DFT results

When YSn [P21/m] is calculated with DFT (LDA), the DOS near E_F (about ±0.4 eV) is 0.539 states/eV per atom.

We ran BEEF-vdW on NiAs-type PtBi [P6₃/mmc, hexagonal] and found that its DOS near E_F (about ±0.4 eV) is 0.505 states/eV per atom.

We ran r2SCAN+rVV10 on W2TiMoTe8 [P-6m2] and found that its DOS near E_F (about ±0.4 eV) is 0.232 states/eV per atom.

We ran DFT-HSE06 on Mg₄Mn₄Si₃Ge [I4mm, tetragonal] (under uniaxial strain of +1.5% in the [110] direction) (remark: not the ground state) and found that its DOS near E_F (about ±0.4 eV) is 0.283 states/eV per atom, its spin polarisation of the electronic states near the Fermi level is -17.21 % and its largest single-site spin moment (m_max) is 4.174 μB.